When the gas-phase ion-pair formation e⁻ + In(NHMe) → In⁺ + NHMe⁻ + e⁻ is calculated with r2SCAN-D4//ωB97X-D3(BJ) (remark: not checked against measurements), the reaction threshold energy from thermochemistry at 0 K is 8.21 eV.
When the gas-phase dissociative electron attachment e⁻ + MoOCl(OMe) → MoO(OMe)⁻ + Cl is calculated with PBE0-D3(BJ)//ωB97X-D3(BJ) (remark: not checked against measurements), the reaction threshold energy from thermochemistry at 0 K is 3.50 eV.